Simulation summary

Crystal, Case, Theory, Remark, Result
reaction Ir(C2H4)2(acac)* → Ir(CH3C(O)CC(CH3)O)(C2H4)2* + H* on Ir(211) precovered with 7.7 NH per nm², "1.82 nm² cell, acac: acetylacetonate", RPBE//rev-vdW-DF2, "the barrier may be far too high, as the path may not begin at the reactant's lowest pose; the reactant is unbound in this method, so this means little", activation energy from the adsorbed reactant 3.14 eV
HCOOH(a) → COOH(a) + H(a) on the Mo(321) surface with a preadsorbed fluorine density of 10.8 atoms/nm², 1.11 nm² cell, RPBE//rev-vdW-DF2, "the reactant is unbound in this method, so this means little", activation energy from the adsorbed reactant 0.91 eV
reaction Rh(cod)(Cp)* → Rh(cyclo[CCH2CH2CHCHCH2CH2CH])(Cp)* + H* on Rh(211) precovered with 1.1 (Cp) per nm², "1.78 nm² cell, cod: 1,5-cyclooctadiene", RPBE//rev-vdW-DF2, "an adsorbate's ring lies on the surface, and has nearly left its metal; the reactant is unbound in this method, so this means little", activation energy from the adsorbed reactant 0.98 eV
the reaction Ru(chd)(CO)3* → Ru(chd)(CO)2* + CO* on Ru(0001) precovered with 7.5 CO per nm², "1.59 nm² cell, chd: 1,3-cyclohexadiene", r2SCAN+rVV10//rev-vdW-DF2, the same calculation in rev-vdW-DF2 missed its lab check on clean surfaces' barriers, "activation energy from the adsorbed reactant 0.32 eV; transition-state energy relative to the gas-phase reactant -3.69 eV; transition-state destabilization relative to the clean surface, both energies referenced to the gas (positive = less stable) 0.47 eV"